We ran PBE+D3(BJ) on trigonal MoS2Te2V (space group P3m1, #156) and found that its E_f is -0.63 eV atom⁻¹.
When hexagonal BiO6Sc2Y (space group P-6m2, #187) (2 + 2 superlattice) is calculated with PBEsol (remark: doubtful: it includes the strain energy of another functional's geometry), the E_f is -3.05 eV atom⁻¹.
We ran MACE-MPA-0 (machine-learned potential) on TaNbCN (space group Pmm2) (1 + 1 superlattice) and found that its E_f is -0.64 eV atom⁻¹.
When monoclinic C2HfMoN2Zr2 (space group Pm, #6) (2 + 2 superlattice) is calculated with optB88-vdW, the E_f is -0.97 eV atom⁻¹.
When hexagonal Ag3Au3Li2 (space group P-6m2, #187) (1 + 1 superlattice) is calculated with PET-MAD-S 1.6 (machine-learned potential), the E_f is -0.25 eV atom⁻¹.
When trigonal HfS3SeSn (space group P3m1, #156) is calculated with PBE+D3(BJ), the E_f is -1.02 eV atom⁻¹.
We ran PBEsol on trigonal AsIn6PSb4 (space group P3m1, #156) (1 + 1 superlattice) and found that its E_f is -0.08 eV atom⁻¹.
We ran r2SCAN on K2SeBr6 (space group Fm-3m) and found that its E_f is -1.13 eV atom⁻¹.
We ran PBE on LaYLuAlO6 (space group R3) (2 + 2 superlattice) (remark: doubtful: it includes the strain energy of another functional's geometry) and found that its E_f is -3.20 eV atom⁻¹.
We ran r2SCAN on orthorhombic MoZr2 (space group Fmmm, #69) (remark: doubtful: it includes the strain energy of another functional's geometry) and found that its E_f is 0.09 eV atom⁻¹.
We ran PBEsol on Ni2SnBi (space group P-3m1) (4 + 4 superlattice) and found that its E_f is -0.17 eV atom⁻¹.
We ran MACE-MPA-0 (machine-learned potential) on monoclinic ordered SnS0.5Te0.5 (space group Pm, #6) and found that its E_f is -0.34 eV atom⁻¹.
When cubic Ag2MgSc (space group Fm-3m, #225) is calculated with PBE (remark: doubtful: it includes the strain energy of another functional's geometry), the E_f is -0.29 eV atom⁻¹.
We ran PBEsol on cubic IrMo3 (space group Pm-3n, #223) (remark: doubtful: it includes the strain energy of another functional's geometry) and found that its E_f is -0.09 eV atom⁻¹.
We ran PBE on orthorhombic Mo2TaTi2V (space group Pmma, #51) (2 + 2 superlattice) (remark: doubtful: it includes the strain energy of another functional's geometry) and found that its E_f is 0.10 eV atom⁻¹.
We ran r2SCAN on CsSnIClBr (space group Pmm2) (2 + 2 superlattice) and found that its E_f is -1.40 eV atom⁻¹.
When a sheet of WSSe is calculated with LDA, the E_f is -0.78 eV atom⁻¹.
When orthorhombic GePdPtSi (space group Pmn2_1, #31) (2 + 2 superlattice) is calculated with PBEsol (remark: doubtful: it includes the strain energy of another functional's geometry), the E_f is -0.54 eV atom⁻¹.
We ran PBE on SrPdPt (space group P-4m2) (2 + 2 superlattice) and found that its E_f is -0.74 eV atom⁻¹.
We ran SevenNet-l3i5 (machine-learned potential) on orthorhombic Li2SSeV (space group Cmm2, #35) (2 + 2 superlattice) and found that its E_f is -0.86 eV atom⁻¹.
We ran PET-MAD-S 1.6 (machine-learned potential) on a 2D slab of molybdenum diselenide (remark: doubtful: it includes the strain energy of another functional's geometry) and found that its E_f is -0.73 eV atom⁻¹.
We ran MACE-MPA-0 (machine-learned potential) on triclinic BiGaSb2Se6 (space group P1, #1) (1 + 1 superlattice) and found that its E_f is -0.31 eV atom⁻¹.
We ran PBE+D3(BJ) on monoclinic PdPtTe4 (space group P2/m, #10) and found that its E_f is -0.37 eV atom⁻¹.
We ran RPBE on Rh2SiGe (space group Pmc21) (3 + 3 superlattice) (remark: doubtful: it includes the strain energy of another functional's geometry) and found that its E_f is -0.59 eV atom⁻¹.
When orthorhombic InN3Y2 (space group Immm, #71) is calculated with SevenNet-l3i5 (machine-learned potential), the E_f is -1.05 eV atom⁻¹.
We ran PBEsol on PdPtAs4 (space group C2) (2 + 2 superlattice) and found that its E_f is -0.31 eV atom⁻¹.
We ran LDA on orthorhombic AlAsScV (space group Pmn2_1, #31) (remark: doubtful: it includes the strain energy of another functional's geometry) and found that its E_f is -0.50 eV atom⁻¹.
We ran r2SCAN on a sheet of MoTe2 (remark: doubtful: it includes the strain energy of another functional's geometry) and found that its E_f is -0.31 eV atom⁻¹.
We ran r2SCAN on monoclinic HfSi4Ti2Zr (space group Pm, #6) (1 + 1 superlattice) and found that its E_f is -0.83 eV atom⁻¹.
We ran PET-OMat-S (machine-learned potential) on a sheet of WSeTe (remark: doubtful: it includes the strain energy of another functional's geometry) and found that its E_f is -0.28 eV atom⁻¹.
When trigonal ordered In0.5Ga0.5Sb (space group P3m1, #156) (1 + 1 superlattice) is calculated with r2SCAN, the E_f is -0.20 eV atom⁻¹.
We ran PBEsol on trigonal AsMg3P (space group P-3m1, #164) (2 + 2 superlattice) and found that its E_f is -0.62 eV atom⁻¹.